GGA-PBEsol run on Lu3TlC (space group No. 221), Sr_{Lu} defect, 1-in-24 replacement finished: substitution energy = 1.9 eV
r²SCAN+SOC run on titanium aluminum carbide 312 MAX phase, B_{C} defect, 1-in-16 replacement finished: substitution energy = 1.5 eV
AM05 run on Ca2MgCu2 (space group No. 164), Pb_{Mg} defect, 1-in-6 replacement (remark: doubtful: it includes the strain energy of another functional's geometry) finished: substitution energy = 0.0 eV
HSE run on HfPtSi (space group Pnma), Mn substituting for Pt, 1 in 8 (remark: doubtful: the cell isn't fully relaxed) finished: substitution energy = 2.0 eV
HSE run on VMo3 (space group Fm-3m), Cr substituting for V, 1 in 8 finished: substitution energy = 1.7 eV
AM05 run on Hf3Ge2 (space group No. 127), Ni_{Hf} defect (4-fold site), 1-in-18 replacement (remark: doubtful: it includes the strain energy of another functional's geometry) finished: substitution energy = 1.5 eV
DFT-LDA run on RbMg4Sb3 (space group R-3m), In substituting for Mg (4-fold site), 1 in 16 (remark: doubtful: it includes the strain energy of another functional's geometry) finished: substitution energy = 1.1 eV
GGA-PBEsol run on SrLaRh2N2 (space group No. 115), O_{N} defect, 1-in-8 replacement finished: substitution energy = -2.0 eV
OFR2 run on La2PdAs2 (space group P63/mmc), Pt substituting for Pd, 1 in 6 (remark: doubtful: it includes the strain energy of another functional's geometry) finished: substitution energy = -0.2 eV
HSE run on Au2Ag (space group No. 139), Pt_{Ag} defect, 1-in-9 replacement (remark: doubtful) finished: substitution energy = -0.1 eV
GGA-PBEsol run on VWCr2 (space group No. 123), Ta_{W} defect, 1-in-8 replacement finished: substitution energy = 0.1 eV
r²SCAN run on AlCl3, Sn substituting for Al in a sheet, 1 in 8 finished: substitution energy = 3.4 eV
GGA-PBEsol run on In6GaBi (space group No. 123), Pb_{In} defect (next to 4 Ga and 8 In), 1-in-24 replacement (remark: doubtful) finished: substitution energy = 0.2 eV
GGA-PBEsol run on GdNiZn (space group No. 157), Al_{Ni} defect (9-fold site), 1-in-9 replacement finished: substitution energy = 0.6 eV
PET-OMAD-S (machine-learned potential) run on AuSe6Br2 (space group No. 2), I_{Br} defect, 1-in-6 replacement (remark: doubtful: it includes the strain energy of another functional's geometry) finished: substitution energy = 0.1 eV
HSE run on InGa5Al2N8 (space group No. 115), P_{N} defect (next to 1 Al and 3 Ga), 1-in-16 replacement finished: substitution energy = 2.0 eV